## Pd-Pt-Ni compound PdPt4Ni3 (space group I4/mmm, No. 139), +1.5% biaxial strain parallel to (110)
optB86b-vdW results
magnetic moment per atom: 0.44 μB per atom